Calculated properties

C₃Hf₄S in R3̄m, neutral missing Hf atom (3-fold site), calculated in a cell of 32 atoms by r²SCAN-L => DOS near EF (about ±0.4 eV) 0.140 states/eV per atom